Calculated properties

* antifluorite K2ReCl6 (Fm-3m): HSE06 formation energy per atom -1.46 eV per atom [observed: formation enthalpy = -1310.4 kJ/mol (298 K)]
* monoclinic Bi2TcO5 (#12): r2SCAN formation energy per atom -1.42 eV per atom
* tetragonal CaZn(CO3)2 (#122): r2SCAN formation energy per atom -1.95 eV per atom
* Cs2K2BeP2 (R-3m): r²SCAN+rVV10 formation energy per atom -0.51 eV per atom